First-principles data

When an inhibitor layer of butanethiol (bound by BuSH + OH* → C4H9S* + H2O) on OH-terminated amorphous InGaZnO4 (6.9 OH nm⁻²) (1.16 nm² cell, 0.9 molecules per nm²) is calculated with r2SCAN+rVV10 (remark: one patch of a glass that a learned potential made; the slab has a lower form), the mean S-Ga bond length to the surface is 2.23 Å, the mean Bader (QTAIM) charge of a molecule's largest adsorbed fragment is -0.48 e and the change in cell dipole moment relative to the uninhibited surface, positive with the positive end outward is 0.01 e Å.